With PBEsol at r²SCAN's lattice, we obtain for N on O's site next to a vacancy of Y in cubic Y2O3 (Ia-3) (charge -3, C1 symmetry) a mean N–Y distance (defect N to 2 Y neighbours) of 2.221 angstrom.